HSE06 predicts that BiIn$_{2}$Hg$_{4}$Sr$_{2}$Sb (space group Cm) (remark: doubtful: it includes the strain energy of another functional's geometry) has a ΔH$_{mix}$ relative to SrHg$_{2}$InBi (C2/m) and SrHg$_{2}$InSb (C2/m) of 0.582 meV per atom.